| Crystal | Symmetry | Case | Theory | Remark | Result |
|---|---|---|---|---|---|
| Al$_{4}$Ag$_{5}$ | No. 71 | (010) plane strained biaxially by +2.4%, remaining dimensions unchanged | rMS-RPBEl | - | density of states within about 0.2 eV of the Fermi energy 0.371 states/eV per atom |
| GeSi$_{5}$ | No. 156 | uniaxial strain ∥ [11$\bar{2}$0]: +2.4%, transverse dimensions constant | B3LYP | - | computed min. direct gap 1.737 eV |
| Pt$_{4}$ZrHfSc$_{2}$La$_{2}$ | No. 21 | under +6.75% shear between [100] and [001] | AM05 | - | computed E$_{gap}$ 0.00 eV |
| NiFe$_{2}$ | No. 164 | (11$\bar{2}$0) plane strained biaxially by -2% | LDA | - | density of states within about 0.2 eV of the Fermi energy 1.581 states/eV per atom; mean Fermi velocity ⟨v$_{F}$⟩ 2.422 10⁵ m/s; spin polarization near E$_{F}$ -14.27 %; maximum local spin moment 2.000 Bohr magnetons |
| Ga4Se3S | Cm | - | SCAN | doubtful | electron effective mass m* 0.39 m_e |
| Zn2In2GaGe | P-1 | P-1 order with 33% unlike pairs | LDA | doubtful: it includes the strain energy of another functional's geometry | enthalpy of formation 0.09 eV/atom |
| AuAg$_{3}$S$_{2}$ | No. 155 | - | SG4 | - | computed E$_{gap}$ 1.07 eV |
| Nb3MnSi2Sn2 | P-6m2 | on the lattice of Nb3TiSi2Sn2 | HSEsol | - | density of states within about 0.4 eV of the Fermi energy 0.350 states/eV per atom; spin polarization near E$_{F}$ 0.54 %; maximum local spin moment 3.569 Bohr magnetons |
| Ga$_{2}$AuRh$_{4}$Fe | No. 123 | - | PBEsol | - | enthalpy of formation -0.32 eV/atom |
| CaScS2 | R-3m | - | HSE12s | - | computed E$_{gap}$ 0.00 eV |
| Al$_{2}$Ir$_{2}$Mg | No. 59 | - | r2SCAN | - | atomic volume 16.0 Å3/atom |
| InWO$_{4}$ | No. 65 | uniaxially strained by -2% along [010] | AM05 | - | density of states within about 0.2 eV of the Fermi energy 0.223 states/eV per atom |
| CuZr$_{2}$Ti | No. 99 | - | PBEsol | - | frequency of the lowest Γ-point optical mode (negative values denote imaginary frequencies) 109.1 cm-1 |
| Al$_{3}$Mo$_{2}$ | No. 139 | at 3 GPa | r2SCAN | - | atomic volume 15.0 Å3/atom |
| SnPb14Si | R3m | - | PBEsol | - | atomic volume 39.3 Å3/atom |
| Al$_{6}$CuPtRh | No. 99 | - | PBEsol | - | enthalpy of formation -0.44 eV/atom |
| TaSn$_{2}$MnO$_{8}$ | No. 71 | - | HSE12 | - | computed E$_{gap}$ 2.91 eV |
| Mo$_{3}$Se$_{2}$S$_{2}$Te$_{2}$ | No. 8 | at 4.5 GPa | r2SCAN+rVV10 | doubtful | electron effective mass m* 0.57 m_e |
| CuK$_{4}$Br$_{5}$ | No. 160 | - | HSE06 | - | crystal density 2.352 g/cc; nearest-neighbor distance averaged over all atoms 2.968 angstrom; unit-cell parameter a 4.862 angstrom; lattice parameter c 64.09 angstrom; mean K-site bond distance (CN = 4) 3.150 angstrom |
| Ga2Al4As3Sb3 | P3m1 | - | PBEsol | - | enthalpy of formation -0.20 eV/atom |
| Sn$_{5}$GaMn$_{6}$Zr | No. 187 | - | LDA | - | atomic volume 15.8 Å3/atom |
| Rb$_{3}$N | No. 221 | - | TM | - | density of states within about 0.2 eV of the Fermi energy 1.629 states/eV per atom; mean Fermi velocity ⟨v$_{F}$⟩ 1.540 10⁵ m/s |
| rock-salt SnTe | Fm-3m | -2.4% uniaxial strain along [001] | PBEsol | - | E$_{strained}$ − E$_{unstrained}$ 8.235 meV per atom; stress along the uniaxial loading direction (positive for tension) -3.706 GPa |
| Hf$_{5}$Se$_{4}$ | No. 87 | - | TM | - | atomic volume 20.6 Å3/atom |